DFT results

Crystal  Symmetry  System  Theory  Result
Ca2TeSe  R-3m  -  r2SCAN+rVV10  rms displacement of Ca along c at 298 K 0.101 angstrom; rms displacement of Ca perpendicular to c at 298 K 0.102 angstrom; rms displacement of Te along c at 298 K 0.093 angstrom; rms displacement of Te perpendicular to c at 298 K 0.095 angstrom; rms displacement of Se along c at 298 K 0.095 angstrom; rms displacement of Se perpendicular to c at 298 K 0.094 angstrom
titanite-type CaGe2O5  C2/c  absolute temperature 300 K  r2SCAN  median free path ℓ of the phonons that carry heat 26 nm; median velocity of the phonons responsible for heat conduction 3.9 km s⁻¹; median τ of heat-carrying phonons 5.6 ps
Ba3V2S8  R-3m  electrons  HSE06 + SOC  thermopower S with 1e+18 carriers/cm³ at 600 K -738 uV/K; thermopower S with 1e+19 carriers/cm³ at 600 K -539 uV/K; thermopower S with 1e+20 carriers/cm³ at 600 K -341 uV/K; thermopower S with 1e+21 carriers/cm³ at 600 K -141 uV/K
MgTiNi2Bi2  I-42d  at 600 K  r2SCAN  lattice contribution to the thermal conductivity parallel to a 3.3 W/mK; κ_lat (b axis) 3.3 W/mK; κL along c 3.1 W/mK